First-principles data

r²SCAN+rVV10 gives Si(OEt)4 adsorbed on bare In0.5Ga0.5As(110) (undissociated, 0.51 molecules/nm²) (remark: the alloy is an ordered stand-in) a shortest adsorbate–surface O–In distance of 2.40 Å, a shortest adsorbate–surface O–Ga distance of 2.18 Å, a largest change in carbon-oxygen bond length on adsorption of 0.044 Å and a largest change in silicon-oxygen bond length on adsorption of 0.037 Å.
r²SCAN+rVV10 predicts that EtOH adsorbed on bare InAs(110) (undissociated, 0.64 molecules/nm²) has a shortest adsorbate–surface O–In distance of 2.34 Å, a largest change in carbon-oxygen bond length on adsorption of 0.025 Å and a largest change in oxygen-hydrogen bond length on adsorption of 0.016 Å.